DFT results

r²SCAN on r²SCAN+rVV10 geometries run on pristine monoclinic HfO2(-111), Br atom (in Br3Si; bonded to Si) of reacted SiBr4 (split into Br3Si (on Hf and O) and Br (on Hf)), areal coverage of 0.76 per square nanometer (remark: other products may be lower) finished: ground-state partial charge on Br from Bader analysis = -0.65 e, final-state partial charge on Br from Bader analysis, including the charge of the core hole = 0.09 e, Bader electron gain ΔN of the adsorbate in response to core ionization (overestimates the transferred charge) = 0.14